First-principles data

| Crystal | Space group | System | Theory | Remark | Result |
|---|---|---|---|---|---|
| K$_{2}$I$_{3}$BrF$_{2}$ | I4mm, tetragonal | - | r2SCAN meta-GGA | - | hole mass (harmonic mean over directions) 1.078 m_e; elastic constant C11 16.64 GPa; elastic constant C12 17.06 GPa; elastic constant C13 5.33 GPa; elastic constant C33 72.84 GPa |
| Mg$_{2}$PbSe$_{2}$Te | Immm, orthorhombic | +0.75% axial strain in the [001] direction | DFT (PBEsol) | - | hole mass (harmonic mean over directions) 0.133 m_e; energy relative to the unstrained cell 0.357 meV/atom; uniaxial stress, positive in tension 0.615 GPa |
| chlorogermane (GeH$_{3}$Cl) | Cmc2$_{1}$, orthorhombic | under 2 GPa pressure | MGGAC | doubtful | hole mass (harmonic mean over directions) 1.228 m_e |
| AlGa$_{7}$N$_{8}$ | Cm, monoclinic | under 8 GPa pressure | mBJ | - | hole mass (harmonic mean over directions) 0.729 m_e |